Calculated properties

Crystal & Space group & Method & Magnetic moment [μB/atom] \\
\hline
La2ScSn & P4/mmm & r2SCAN meta-GGA & 0.0 \\
Mg2TiSn & P4/mmm & r2SCAN meta-GGA & 0.0 \\